Computed values

Q: What does EAM (force field) give for Co₅Cu₂ [Immm, orthorhombic]?
A: The polycrystalline shear modulus in the Voigt-Reuss-Hill approximation is 62.15 GPa, the isotropic Young's modulus in the Voigt–Reuss–Hill (VRH) scheme is 165.4 GPa, the Hill-averaged Poisson ratio is 0.331, the polycrystalline longitudinal sound velocity is 5.276 km/s, the transverse wave speed cT in a polycrystalline solid is 2.651 km/s and the Debye characteristic temperature from elastic data is 394.3 K.

Q: What does WC give for GaAl2P2Sb [I-4m2] (remark: doubtful: it includes the strain energy of another functional's geometry)?
A: The ΔEf is -0.3 eV atom⁻¹.

Q: What does DFT-r2SCAN give for the point defect W_Mn (next to 7 Al and 5 Mn) in rhombohedral Mn₅Al₈ (substitution level 1/10) (remark: doubtful)?
A: The cell parameter a is 12.90 Å, the cell length c is 7.922 Å, the average of the 12 shortest interatomic distances from the doping site is 2.713 Å and the relative change in volume per atom is 2.034 %.

Q: What does AM05 give for the point defect Ta_W (site 2 of 2) in W₂Mo₇Pt₃ [Pm, monoclinic] (substitution level 1/4)?
A: The electronic density of states near the Fermi level (within about 0.4 eV) is 0.865 states/eV per atom.

Q: What does HSE06@PBE give for the ordered Ga₀.₅Al₀.₅N(010) surface [Cm, monoclinic] (7.9 Å thin film)?
A: The computed direct band gap is 3.467 eV.

Q: What does r²SCAN+D3(BJ) give for a 2D slab of Hf₂TaS₄Se₂ [C2/m, monoclinic] (2-layer-thick film)?
A: The electronic density of states near the Fermi level (within about 0.2 eV) is 0.332 states/eV per atom.

Q: What does r²SCAN+rVV10 give for a neutral Ge-on-Te antisite (site 2 of 3) in Ge4SeTe3 [Cm] (32-atom cell, from the pure elements) (remark: doubtful: it includes the strain energy of another functional's geometry)?
A: The defect formation energy is 1.2 eV.

Task: estimate the DFT-PBEsol result for the (010) surface of La2In [Pnma] (11.1 Å film).
Answer: electron work function 3.2 eV

Task: estimate the SevenNet-l3i5 (machine-learned potential) result for the MgRuNiAl(110) surface [F4̄3m, cubic] (4.2 Å thin film).
Answer: γ_surf 1.4 J/m2

Task: estimate the DFT-PBEsol result for Bi2Si2O7 [C2/m].
Answer: ΔEf -2.1 eV atom⁻¹

Q: What does DFT-HSE06 give for barium platinate [P6₃mc, hexagonal] (remark: doubtful)?
A: The electron effective mass m* is 1.48 m_0.

Q: What does r²SCAN+SOC give for the (110) surface of SnPtGe [F-43m] (4.4 Å film)?
A: The γ_surf is 0.8 J/m2.

Task: estimate the PET-OMat-S (machine-learned potential) result for the Y₂SiSe(101̄0) surface [R3̄m, rhombohedral] (7.0 Å thin film).
Answer: γ_surf 1.3 J/m2

Q: What does DFT-r2SCAN give for the point defect Be_Ge in alpha-PbO2-type germanium dioxide (substitution level 1/16)?
A: The cell spin magnetic moment is 2 Bohr magnetons and the highest spin moment of any atom is 0.449 Bohr magnetons.

Task: estimate the MS0 result for Ti substituting for Hf in full-Heusler HfNi2Sn [Fm-3m] (1 in 8).
Answer: electronic density of states near the Fermi level (within about 0.4 eV) 0.500 states/eV per atom

Task: estimate the DFT-HSE06 result for the point defect B_O (4-fold site) in red lead [Pbam, orthorhombic] (substitution level 1/16).
Answer: substitution energy E_sub 5.9 eV